Calculated properties

Within r2SCAN-D4/SMD//B3LYP-D4, the conversion of HF and SiH(OH)(SiH₃)₂ to SiF(OH)(SiH₃)₂ and H₂ in an aqueous medium (1 M undissociated species in pure water, implicit solvent only) (remark: checked against only a few measurements; the continuum hydrates HF too weakly) is found to have a reaction free energy at 25 °C of -111.8 kJ mol⁻¹.
HI on the Al/Co-terminated (110) surface of CoAl was studied in rev-vdW-DF2, where its smallest bond length between I of the adsorbate and Co of the surface equals 2.55 angstrom and its internal I-H bond length of the adsorbate equals 1.67 angstrom.
Within r2SCAN+rVV10, initially bare AlN(10-10), after adsorbing 4.3 HCl per nm² (0.93 nm² cell) is found to have a mean QTAIM (Bader) atomic charge in the starting surface, surface Al subsequently bonded to 1 added Cl of 2.43 e, a mean Bader charge of surface Al bonded to 1 added Cl, after modification of 2.50 e, a starting mean length of the surviving Al–N back bonds at surface Al to which 1 added Cl will be bonded of 1.810 angstrom and a mean d(Al–N) of intact back bonds, post-modification, surface Al with 1 added Cl of 1.884 angstrom.
Within LAK, B31 nickel monosilicide (remark: not checked against measurements) is found to have a G/A (ballistic) across (111) of 0.607 ×10¹⁵ S/m² and an average Sharvin conductance per unit area over all plane orientations of 0.593 ×10¹⁵ S/m².